SevenNet-l3i5 (machine-learned potential) run on Sr2CaMgC4O12 [Pm] finished: Voigt–Reuss–Hill shear modulus = 24.51 GPa, Young's modulus E in the Hill approximation = 65.56 GPa, highest phonon frequency at q = 0 for the cell used in the calculation = 1556 cm^-1, SrCaC2O6–SrMgC2O6 mixing energy (Pmc21 endmembers as reference) = -6.818 meV per atom, Poisson's ratio (Voigt–Reuss–Hill average) = 0.338, aggregate compressional wave velocity V_P = 5.524 km s⁻¹
PW91 run on lutetium fluoride(10-10) [P-3m1, #164], film thickness 16.5 Å finished: ionization potential (IP) = 8.52 eV
r2SCAN meta-GGA run on Sb4Se3Te3 [P-1, #2], neutral tellurium vacancy defect (Vac_{Te}) (3-fold site), 30 atoms per supercell finished: average outward movement of the atoms coordinating the defect site = -0.180 Å, largest host-atom relaxation distance = 0.712 Å
DFT (PBE) run on In3Ga3P4As2 [P3m1], Sb substituting for As (next to 4 In), 1 in 6 finished: substitution energy = 0.69 eV
DFT (PBE) run on h-BN-type magnesium oxide, neutral native magnesium interstitial (Mg_{i}), 32 atoms per supercell finished: largest host-atom relaxation distance = 0.201 Å
WC run on rocksalt tin selenide(110) [Fm-3m, #225], film thickness 6.3 Å (remark: doubtful: it includes the strain energy of another functional's geometry) finished: surface energy σ = 0.56 J/m2
PBE+D3(BJ) run on In3AlGa2S3Se3 [Cm, #8], free-standing 2D crystal, 1L (remark: doubtful) finished: ionization potential (IP) = 5.60 eV
r2SCAN meta-GGA run on SnSi3CGe3 [Pmm2, #25], substitutional gallium on the tin site (Ga_{Sn}), 1 of 4 replaced finished: substitution energy = -0.77 eV
PBE+D4 run on In2TeSe [R3m, #160], free-standing 2D crystal, 3-layer stack finished: electron band mass = 0.13 m₀
DFT (PBEsol) run on CoNiAg2Cu4 [P4/nmm] finished: net magnetic moment μ = 0.17 μ_B/atom
SevenNet-l3i5 (machine-learned potential) run on HfZr2VSe8 [C2/m], sheet, 1 layer (remark: doubtful: it includes the strain energy of another functional's geometry) finished: formation energy = -1.13 eV atom⁻¹
DFT-LDA run on dhcp cobalt(0001), film thickness 6.0 Å finished: density of states within about 0.2 eV of the Fermi energy = 1.217 states/eV per atom, spin polarization near the Fermi level = -71.67 %, largest local magnetic moment (spin contribution) = 1.659 μB
HSE06@PBE run on Al4Se3S [P3m1, #156], neutral native selenium interstitial (Se_{i}), 32 atoms per supercell finished: theoretical maximum gap around the Fermi energy = 1.710 eV, theoretical occupied-unoccupied gap = 1.710 eV
MACE-MPA-0 (machine-learned potential) run on rocksalt calcium telluride [Fm-3m, #225], neutral calcium vacancy defect (Vac_{Ca}), 32-atom supercell, Te-rich conditions finished: defect formation enthalpy ΔH_f = 0.63 eV
r2SCAN meta-GGA run on GaInO3(0001) [R-3, #148], film thickness 4.7 Å finished: theoretical smallest valence-to-conduction band gap at the same k-point = 1.829 eV; vs measured: bulk GaInO3 (β-Ga2O3 type, C2/m): band gap = 3.3 eV (approximate)
MACE-MPA-0 (machine-learned potential) run on Ga4AlIn3Sb8 [P3m1] finished: volume per atom = 32.1 A^3/atom
DFT (PBEsol) run on In2GaAsP2(010) [Cc, #9], film thickness 6.2 Å finished: ionization potential (IP) = 5.23 eV
PW91+U run on Bi2GaAlO6 [R3], Sn substituting for Bi (site 1 of 2), 1 in 8 finished: net spin magnetic moment per cell = 1 μB, largest local magnetic moment (spin contribution) = 0.378 μB
MACE-MPA-0 (machine-learned potential) run on GeSi2N4 [P21/m, #11], substitutional selenium on the nitrogen site (Se_{N}) (site 3 of 4), 1 of 16 replaced finished: substitution energy = 3.77 eV
r2SCAN meta-GGA run on baddeleyite (zirconia), neutral native oxygen interstitial (O_{i}), 24-atom supercell, Zr-rich conditions (remark: doubtful: it includes the strain energy of another functional's geometry) finished: defect formation enthalpy ΔH_f = 7.21 eV
PBE+D3(BJ) run on HfNbSnS6 [P3m1, #156], neutral hafnium vacancy defect (Vac_{Hf}), 36 atoms per supercell, pure elements as reference finished: defect formation enthalpy ΔH_f = 8.90 eV
DFT (PBEsol) run on CuAu-type NiPt(110), film thickness 5.7 Å finished: density of states within about 0.2 eV of the Fermi energy = 1.682 states/eV per atom, spin polarization near the Fermi level = -43.54 %, largest local magnetic moment (spin contribution) = 0.882 μB
PBE0 run on LaScAlGaO6 [R3, #146] (remark: doubtful: it includes the strain energy of another functional's geometry) finished: LaAl2GaO6–LaSc2GaO6 mixing energy (R3 endmembers as reference) = -39.15 meV per atom
DFT (PBEsol) run on cubic K2Sn2O3, substitutional bismuth on the tin site (Bi_{Sn}), 1 of 8 replaced finished: lattice constant a = 8.312 Å, avg. dopant–NN distance (3 neighbors) = 2.166 Å, relative change in volume per atom = -0.158 %